compound & symmetry & case & functional & theoretical E$_{gap}$ [eV] \\
\hline
CoK$_2$Pd$_2$S$_4$ & Fmmm & in the ferromagnetic phase & GGA-PBEsol & 0.00 \\